Computed values

## Ir4CuAl3 (space group Fmmm)
r2SCAN+SOC results
remark: doubtful
electronic density of states near the Fermi level (within about 0.4 eV): 0.388 states/eV per atom

## La3CuN3 (space group P4/mmm), neutral nitrogen-site vacancy (next to 1 Cu), 28-atom cell
HISS results
electronic density of states near the Fermi level (within about 0.4 eV): 0.234 states/eV per atom